rev-vdW-DF2 gives an ordered monolayer of the carboxylic acid C7H5F9O2 (R-COOH → RCOO* + ½ H2, R = 1H,1H,2H,2H-perfluorohexyl) on Mo(110) (clean surface) (1-molecule cell, 3.58 molecules/nm²) (remark: a carboxylate has bent over, and binds through its carbon too) a number of gauche bonds in the tails of 0 per cell, a mean number of bonds to the surface of 8 per molecule, a mean bond length from the molecule's O to the surface's Mo of 2.21 Å and a mean bond length from the molecule's C to the surface's Mo of 2.49 Å.

rev-vdW-DF2 gives an ordered monolayer of the amine C8H19N (R-NH2 → RNH2*, R = octyl) on clean monoclinic ZrO2(001) (2-molecule cell, 2.48 molecules/nm²) (remark: includes a rearrangement of the surface) a number of gauche bonds in the tails of 0 per cell, a mean number of bonds to the surface of 1 per molecule and a mean bond length from the molecule's N to the surface's Zr of 2.37 Å.